reaction IrCl* → Ir* + Cl* on Al/Ir-terminated IrAl(110) precovered with 6.8 Al(CH3) per nm², in-plane cell area 1.02 nm²; optB88-vdW//rev-vdW-DF2 (remark: the same calculation in rev-vdW-DF2 missed its lab check on clean surfaces' barriers; the layer rearranges into a higher form than its reference, and a lower one may exist; an adsorbed state may be short-lived; only an estimate, as no saddle converged); reverse reaction barrier with respect to separately adsorbed products 0.10 eV
gas-phase conversion of ZrCl4 to Zr(CH3CH2O)Cl3 via protonolysis by CH3CH2OH with release of HCl; ωB97M-V//ωB97X-D3(BJ); Eckart tunnelling factor κ at 100 °C for the highest TS 1; Eckart tunnelling factor κ at 200 °C for the highest TS 1; Eckart tunnelling factor κ at 300 °C for the highest TS 1; Eckart tunnelling factor κ at 400 °C for the highest TS 1
Ge at the hcp Ru Σ13 (31-40)[0001] symmetric tilt boundary, most energetically favourable site, 1 impurity atom per 0.83 nm²; r²SCAN; closest Ge-Ru separation at the solute atom 2.41 Å; net Bader charge of the Ge solute 0.18 e; volume of the Voronoi polyhedron around the Ge solute 13.8 Å³
hydroxylated m-HfO2(-111) slab with 2.3 singly coordinated and 2.3 bridge-bonded OH groups per nm² of surface, surface O atom (bonded to Hf, and to P of the adsorbate; 0.1 Å above the adsorbate-free surface's top heavy atom) beside reacted PCl3 (split into Cl2P (on Hf and O) and Cl (on Hf)), surface coverage 0.76 nm⁻²; r²SCAN ΔSCF on r²SCAN+rVV10 geometries (remark: its lab check passed, but had no case like this; other products may be lower); O 1s core-level binding energy (CLBE, from the surface's pre-adsorption vacuum level, aligned to one measured peak) 536.67 eV; O 1s chemical shift referenced to the substrate's own O 1s line 1.47 eV; initial-state contribution to the O 1s core-level shift relative to the substrate peak 0.79 eV; O 1s XPS shift due to final-state effects, measured from the substrate's own peak 0.68 eV